Calculated properties

isolated system of one neutral boron atom and one neutral osmium atom, lowest-lying state found, classical elastic scattering, repulsive part of the interaction, B initially at rest, vs. Os lab kinetic energy / scalar-relativistic r2SCAN (remark: not checked against measurements) / nuclear stopping cross section (at 1860 eV): 472 eV Å² / nuclear stopping cross section (at 5579 eV): 840 eV Å² / nuclear stopping cross section (at 18598 eV): 1360 eV Å² / nuclear stopping cross section (at 55793 eV): 1870 eV Å²
α-quartz O2Si (P3_221), S_O–Mg_Si pair, net charge +2 e / DFT-r2SCAN / Bader charge of O (one atom 1.3 Å from the defect's centre): -1.38 e / Bader charge of O (one atom 1.6 Å from the defect's centre): -1.37 e / Bader charge of O (one atom 1.8 Å from the defect's centre): -1.56 e / Bader charge of Si (one atom 2.7 Å from the defect's centre): 3.06 e / Bader charge of Si (one atom 3.0 Å from the defect's centre): 3.22 e / Bader charge of Si (one atom 3.1 Å from the defect's centre): 3.22 e
amorphous phase of Zr4Al3, generated by the melt-quench method, ionic motion neglected / LDA + Kubo-Greenwood on PBEsol geometries (remark: the same calculation in r2SCAN missed its lab check on glasses; a learned potential made the glass) / residual resistivity: 174 μΩ cm
wurtzite GaN (P63mc), Fe on Ga's site next to interstitial N, charge -1, Cs symmetry, local vibrational mode: the 3rd highest of 3, in a phonon gap / DFT-r2SCAN (remark: its lab check passed, but had no case like this) / harmonic wavenumber: 468 cm-1 / harmonic wavenumber (¹⁵N in place of ¹⁴N at the defect's N): 461 cm-1 / harmonic wavenumber (¹⁵N in place of ¹⁴N at an N 1.40 Å from the defect's N): 463 cm-1